| formula | system | method | result |
|---|---|---|---|
| gaseous CoCp(CO)2⁺ | doublet, cation of: dicarbonyl(cyclopentadienyl)cobalt | ωB97X-D3(BJ) | shortest central atom–ligand distance d(Co–C) 1.862 Å; maximum centre-to-ligand Co–C distance 2.141 Å; angle subtended at Co by two C atoms 100 °; C–Co–Ct angle (Ct = cyclopentadienyl centroid) 126 ° |
| gaseous Co(allyl)(CO)2⁺ | doublet, cation of: (allyl)dicarbonylcobalt | ωB97X-D3(BJ) | shortest central atom–ligand distance d(Co–C) 1.885 Å; maximum centre-to-ligand Co–C distance 2.058 Å; angle subtended at Co by two C atoms 103 °; smallest C-Co-allyl angle 128 degrees; largest C-Co-allyl angle 129 degrees |
| gaseous CoCp(C2Me2)(CO) | C2Me2: 2-butyne | PBE0-D3(BJ) | r_min(Co–C), centre to ligand 1.717 Å; r_max(Co–C), central atom to ligand 2.102 Å; IAO atomic charge at the Co center 0.76 e; q_Bader(Co), central atom 0.64 e |
| gaseous CoCp(cod) | cod: 1,5-cyclooctadiene | PBE0-D3(BJ) | r_min(Co–C), centre to ligand 1.994 Å; r_max(Co–C), central atom to ligand 2.100 Å; IAO atomic charge at the Co center 0.84 e; q_Bader(Co), central atom 0.64 e |